Simulation summary

Q: What does HSE06 give for the (11-20) surface of SrCaCu2P2 in P-3m1 (6.0 Å film) (remark: doubtful: it includes the strain energy of another functional's geometry)?
A: The surface energy γ is 1.09 J/m2.

Q: What does HSE06 give for the (010) facet of Au1 Cs2 Cu1 Se2 in C2/m, monoclinic (8.1 Å film)?
A: The surface energy γ is 0.27 J/m2.